formula & symmetry & theory & F$_{vib}$ including zero-point energy at 50 K [meV/atom] & F$_{vib}$ including zero-point energy at 100 K [meV/atom] & F$_{vib}$ including zero-point energy at 200 K [meV/atom] & F$_{vib}$ including zero-point energy at 298 K [meV/atom] & F$_{vib}$ including zero-point energy at 600 K [meV/atom] & F$_{vib}$ including zero-point energy at 1000 K [meV/atom] \\
\hline
NdAlGe2O7 & P21/c & r²SCAN & 77 & 76 & 68 & 53 & -25 & -183 \\
Mg$_{7}$Ba$_{6}$F$_{26}$ & Immm, orthorhombic & r²SCAN & 48 & 46 & 32 & 10 & -97 & -298 \\
τ-Ni$_{20}$Ti$_{3}$B$_{6}$ & - & r²SCAN & 52 & 50 & 40 & 21 & -76 & -263 \\
Sn$_{2}$Na$_{4}$Si$_{3}$O$_{12}$ & R-3c, rhombohedral & r²SCAN & 76 & 74 & 64 & 48 & -38 & -206 \\